Calculated properties

With HSE, we obtain for NpTl₃Br₇ in Cm, monoclinic a calculated band gap Eg of 1.9 eV.
With HSE, we obtain for Be₂KB₃O₇ in C2/c, monoclinic a calculated band gap Eg of 7.4 eV.
Calculations on CrK₂H₂F₈ in P2₁/c, monoclinic with HSE yield a calculated band gap Eg of 3.5 eV.
Calculations on Ra2AmTaO6 in I4/m with HSE yield a calculated band gap Eg of 2.9 eV.
With HSE, we obtain for Sn₂GaMnS₅ in Cmc2₁, orthorhombic a calculated band gap Eg of 0.0 eV.
With HSE, we obtain for CaRbP₃O₉ in P-6c2, hexagonal a calculated band gap Eg of 7.0 eV.
Calculations on edgarbaileyite (Hg₆Si₂O₇) with HSE yield a calculated band gap Eg of 2.4 eV.
With HSE, we obtain for ErKFr₂Cl₆ in Fm-3m, cubic (remark: 4f levels left out) a calculated band gap Eg of 6.4 eV.
With HSE, we obtain for FeZr2F11 in Ibam a calculated band gap Eg of 5.1 eV.
With HSE, we obtain for C₈H₁₄O₁₂Zn in P-1, triclinic a calculated band gap Eg of 4.4 eV.
Calculations on RhBa₂OF₆ in Cc, monoclinic with HSE yield a calculated band gap Eg of 1.8 eV.
With r²SCAN, we obtain for RuEuCa₂O₆ in Pc, monoclinic a calculated band gap Eg of 0.2 eV.
With r²SCAN, we obtain for ReRb₂O₂F₄ in C2/m, monoclinic a calculated band gap Eg of 1.9 eV.
Calculations on NpLi₂NaI₆ in R3, rhombohedral with HSE yield a calculated band gap Eg of 3.5 eV.
With r²SCAN, we obtain for Ca2CuGa3 in Pmm2 a calculated band gap Eg of 0.0 eV.
With GW (G0W0@r²SCAN), we obtain for ordered Mg₀.₂₅Cd₀.₇₅Te in I-42m, tetragonal a calculated band gap Eg of 2.4 eV.
Calculations on La2Pd3PtP4 in P-4m2 with HSE yield a calculated band gap Eg of 0.0 eV.
With HSE, we obtain for CaPaUS6 in P-31c a calculated band gap Eg of 2.3 eV.
With HSE, we obtain for CuAgF₃ in I4/mmm, tetragonal a calculated band gap Eg of 2.7 eV.
With HSE, we obtain for PaCoTlSe₃ in Cmcm, orthorhombic a calculated band gap Eg of 1.2 eV.
Calculations on BiCa₂Ba₂SbSe in I4mm, tetragonal with r²SCAN+rVV10 yield a calculated band gap Eg of 0.8 eV.
With HSE, we obtain for V₂ZnO₄ in I4₁/a, tetragonal a calculated band gap Eg of 2.8 eV.
Calculations on ThCaH₄ in P4/mmm, tetragonal with r²SCAN yield a calculated band gap Eg of 0.0 eV.
Calculations on Cu₅Bi₂B₄O₁₄ in P-1, triclinic with r²SCAN yield a calculated band gap Eg of 1.5 eV.